Simulation summary

[GGA-PBEsol] otherwise H-covered Si(001)-2×1, band of the scissor of NH2 bonded to Ge (one mode per cell) at the reacting site after the step NH3(g) → NH2* + H* (at the two atoms of one dimer (bare Ge and bare Ge)), 2.4 nm² cell (remark: not checked against measurements; the product may have lower forms): infrared intensity (per cell, field normal to the surface) = 2.5 km/mol
[GGA-PBEsol] SiO2(101) (α-cristobalite, 4.9 single silanols/nm²), band of the O-H stretch of hydrogen-bonded OH bonded to Si (the lower in wavenumber of 2 such; one mode per cell) at the reacting site before the step O-Hf(C5H5)(NMe2)2* → O-HfH(C5H5)(NMe2)* + MeN=CH2 (earlier: HfCp(NMe2)3 binds at O-H and loses NMe2 as HNMe2), 1.6 nm² cell (remark: not checked against measurements; rough, from few k-points): infrared intensity (per cell, summed over both in-plane directions) = 1600 km/mol